Crystal; Symmetry; System; Theory; Remark; Result
rhombohedral Zn4CdSe2Te3; R3m; uniaxial [1-100] strain of +2%, laterally clamped; r2SCAN+D4; -; calculated smallest direct gap 0.648 eV
AlSnS2; I4/mcm; -; MACE-MPA-0 (machine-learned potential); -; formation energy -0.74 eV per atom
Ca4N2ClI; P-6m2; -3% uniaxial strain along [11-20], other dimensions held; hybrid DFT (HSE06); without LO-TO splitting; highest zone-center phonon 517 cm⁻¹
tetragonal InAg2Ca; P4/mmm; -; hybrid DFT (HSE06); -; lowest optical phonon at the zone centre (negative if imaginary) 36.60 cm⁻¹
AgHfNbO5; C2/c; -; DFT (r2SCAN); -; calculated smallest direct gap 2.794 eV
SrFe2O6; P-31m; on the lattice of SrRu2O6; OFR2; -; magnetic moment 0.67 μB per atom
Ca4GeTe5; I4; -; PET-OMAD-S (machine-learned potential); -; bulk modulus 37 GPa
tetragonal ordered Mg0.5Zn0.5Te; I-42d; -; DFT (r2SCAN); without LO-TO splitting; highest zone-center phonon 260 cm⁻¹